DFT results

When an O atom (bonded to 1 In, 1 Ga and 2 Zn at 1.86 to 2.32 Å) in low-density a-InGaZnO4 model with ρ = 4.75 g·cm⁻³ (sample 8, generated by quenching, no defect introduced) is calculated with HSE06 on r2SCAN geometries (remark: such values missed their lab check; a learned potential made the glass), the oxygen-17 quadrupolar coupling C_Q is -2.27 MHz.